First-principles data

| formula | space group | system | theory | result |
|---|---|---|---|---|
| Ti<sub>2</sub>V<sub>2</sub>Si<sub>3</sub>Ge | Pm | +2.4% uniaxial strain along [100], other dimensions held | PW91 | density of electronic states g(E) within roughly 0.2 eV on either side of the Fermi level 0.714 states/eV per atom |
| In2PSb | R3m | +0.75% uniaxial strain along [0001] | DFT-r2SCAN | density of electronic states g(E) within roughly 0.2 eV on either side of the Fermi level 0.026 states/eV per atom |
| RbCoPBr | Cc | - | revPBE | density of electronic states g(E) within roughly 0.2 eV on either side of the Fermi level 0.113 states/eV per atom; electron spin polarization in an energy window around E<sub>F</sub> -50.10 %; largest on-site spin moment 1.640 Bohr magnetons |
| ReAsF | P-6m2 | - | optB86b-vdW | density of electronic states g(E) within roughly 0.2 eV on either side of the Fermi level 0.742 states/eV per atom |
| intermetallic CrNi<sub>4</sub> | I4/m | - | DFT-PBEsol | density of electronic states g(E) within roughly 0.2 eV on either side of the Fermi level 1.229 states/eV per atom |
| intermetallic MnFe<sub>3</sub> | P4/mmm | - | RPBE | density of electronic states g(E) within roughly 0.2 eV on either side of the Fermi level 1.099 states/eV per atom; ⟨v<sub>F</sub>⟩ 2.679 10⁵ m/s; electron spin polarization in an energy window around E<sub>F</sub> 49.90 %; largest on-site spin moment 2.199 Bohr magnetons |
| MgAgP<sub>2</sub> (magnesium silver phosphide) | P-6m2 | at 6 GPa | DFT-PBE | density of electronic states g(E) within roughly 0.2 eV on either side of the Fermi level 0.375 states/eV per atom; ⟨v<sub>F</sub>⟩ 7.713 10⁵ m/s |
| ReMoS<sub>2</sub>Se<sub>2</sub> | P3m1 | - | DFT-PBE | density of electronic states g(E) within roughly 0.2 eV on either side of the Fermi level 0.486 states/eV per atom |
| intermetallic LaCd<sub>3</sub> | Fm-3m | at 3 GPa | LAK | density of electronic states g(E) within roughly 0.2 eV on either side of the Fermi level 0.323 states/eV per atom; ⟨v<sub>F</sub>⟩ 8.375 10⁵ m/s |
| fluorite-type cobalt disilicide | Fm-3m | +1.5% uniaxial strain along [110] | DFT-r2SCAN | density of electronic states g(E) within roughly 0.2 eV on either side of the Fermi level 0.316 states/eV per atom; ⟨v<sub>F</sub>⟩ 7.896 10⁵ m/s |
| TiNbSi<sub>4</sub> (titanium niobium silicide) | F222 | - | DFT (LDA) | density of electronic states g(E) within roughly 0.2 eV on either side of the Fermi level 0.253 states/eV per atom |
| SiSn | C2/c | - | DFT (LDA) | density of electronic states g(E) within roughly 0.2 eV on either side of the Fermi level 0.201 states/eV per atom |